{"formula": "tetragonal Co4Pd", "sg": "I4/mmm", "case": "(100) in-plane biaxial strain of +1.5%, no out-of-plane cell relaxation", "xc": "GGA-PBEsol", "mean nearest-neighbour distance [Å]": 2.460, "minimum first-shell distance around Co [Å]": 2.434, "maximum distance from Co to its first-shell neighbors [Å]": 2.661}
{"formula": "tetragonal UAsTe", "sg": "P4/nmm", "case": "ε_biax = +4.5% in the (001) plane", "xc": "r²SCAN", "remark": "doubtful", "lowest optical phonon frequency at Γ (imaginary shown as negative) [cm-1]": 43.32}
{"formula": "cubic HfRh3B", "sg": "Pm-3m", "xc": "PBEsol+DMFT", "maximum PM-phase persistent d-shell moment [μ_B]": 0.043, "largest unscreened (instantaneous) d-shell local moment [μ_B]": 1.211}
{"formula": "triclinic C2F6Hg2O6S2", "sg": "P-1", "case": "pressurized to 3 GPa", "xc": "DFT-LDA", "remark": "doubtful", "CBM effective mass [m_0]": 3.79}
{"formula": "orthorhombic CSi5", "sg": "C222", "case": "(010) in-plane biaxial strain of +4.5%, no out-of-plane cell relaxation", "xc": "PET-OMat-S (machine-learned potential)", "E_strain [meV atom⁻¹]": 47.13, "average in-plane normal stress (+ tensile, − compressive) [GPa]": 9.331}
{"formula": "A15 Ta", "xc": "r²SCAN", "K_0 [GPa]": 206, "experiment": "Ta (Im-3m): bulk modulus 194.2 GPa (shock wave)"}
{"formula": "triclinic C10H12P2O8S2", "sg": "P-1", "xc": "rVV10", "remark": "doubtful", "directional harmonic mean hole mass ⟨1/m_h*⟩⁻¹ [m_0]": 4.049}
{"formula": "tetragonal Cu2InGaS4", "sg": "I-42m", "xc": "PET-OMAD-S (machine-learned potential)", "arithmetic mean of the Voigt and Reuss shear moduli [GPa]": 27.56, "Hill-averaged Young's modulus [GPa]": 73.95, "elastic tensor component C11 [GPa]": 100.7, "elastic tensor component C12 [GPa]": 69.33, "elastic tensor component C13 [GPa]": 66.80, "elastic tensor component C33 [GPa]": 94.98}
{"formula": "In3Al2P2N2As", "sg": "Pm", "case": "+3% uniaxial strain along [001], other dimensions held", "xc": "HSE", "remark": "doubtful: the k-points may have missed a band edge, or a crossing of bands", "calculated energy band gap [eV]": 0.2}
{"formula": "orthorhombic Ni3Rh3Al2", "sg": "Pmmm", "xc": "GGA-PBEsol", "E_form [eV per atom]": -0.5}
{"formula": "tetragonal WAl8", "sg": "I4/mmm", "xc": "PBEsol+SOC", "density of states N(E) averaged over approximately E_F ± 0.2 eV [states/eV per atom]": 0.476}
{"formula": "orthorhombic BaAlCuTe2Se", "sg": "Cmc21", "case": "in the unit cell of BaScCuTe2Se", "xc": "HSE", "calculated energy band gap [eV]": 0.4}
{"formula": "tetragonal Ga2AsBi", "sg": "I-42d", "case": "pressurized to 1.5 GPa", "xc": "HSE", "calculated energy band gap [eV]": 0.0}
{"formula": "Sc2MnCuC", "sg": "P4/mmm", "xc": "PET-OMat-S (machine-learned potential)", "remark": "not the ground state", "lowest optical phonon frequency at Γ (imaginary shown as negative) [cm-1]": 89.33}
{"formula": "tetragonal TaCo6Cu", "sg": "P4/mmm", "case": "ε_[001] = +3%, uniaxial", "xc": "PBEsol+DMFT", "calculated energy band gap [eV]": 0.0}
{"formula": "tetragonal Be2SSe", "sg": "I-42d", "case": "(100) in-plane biaxial strain of -3%, no out-of-plane cell relaxation", "xc": "r²SCAN", "directional harmonic mean hole mass ⟨1/m_h*⟩⁻¹ [m_0]": 0.473, "E_strain [meV atom⁻¹]": 19.85, "average in-plane normal stress (+ tensile, − compressive) [GPa]": -7.023}
{"formula": "rhombohedral RuCo2Ni2Si10", "sg": "R3m", "xc": "SevenNet-l3i5 (machine-learned potential)", "remark": "without LO-TO splitting", "top zone-centre optical mode [cm-1]": 439}
{"formula": "HfGeO4", "sg": "C2/m", "case": "on the lattice of TiGeO4", "xc": "GW (G₀W₀@HSE06)", "onset of the high-absorption region (α ≥ 10/μm) [eV]": 7.413, "reflectivity at 589 nm [%]": 8.921, "n(589 nm)": 1.852, "extinction coefficient at 589 nm": 0.000, "n(193 nm)": 2.104, "extinction coefficient at 193 nm": 0.000}
{"formula": "Ba2ZnS3", "sg": "Pnma", "xc": "optB88-vdW", "CBM effective mass [m_0]": 0.55}
{"formula": "chalcopyrite CdSnP2", "sg": "I-42d", "xc": "GLLB-SC", "calculated lowest direct bandgap [eV]": 1.085, "experiment": "band gap 1.17 eV (chalcopyrite)"}
{"formula": "rhombohedral CdAg4As2", "sg": "R-3m", "xc": "r²SCAN", "E_form [eV per atom]": 0.1}
{"formula": "trigonal Na2LiCoH6", "sg": "P-3m1", "xc": "GGA-PBEsol", "CBM effective mass [m_0]": 0.70}
{"formula": "tetragonal SrPt2As", "sg": "I-42d", "xc": "PET-OMat-S (machine-learned potential)", "cell volume per atom [Å³/atom]": 27}
{"formula": "orthorhombic WMoIr2Co4", "sg": "Amm2", "xc": "r²SCAN", "density of states N(E) averaged over approximately E_F ± 0.2 eV [states/eV per atom]": 0.508, "spin polarization P close to the Fermi level [%]": 13.65, "largest local spin magnetic moment μ_spin [μ_B]": 1.173}